{"compound": "monoclinic ZrO2", "space_group": "P21/c", "system": "Nb on Zr's site next to interstitial O, charge 0, spin 1/2, about C1 symmetry, nucleus: Nb with 7 O at 1.92 to 2.39 Å, part of the defect, 3.72 Å from the atom with the most spin", "method": "DD-PBE0 on HSE06 geometries", "remark": "not checked against measurements; this charge is never the stable one", "nuclear quadrupole coupling constant for niobium-93 [MHz]": -82.6}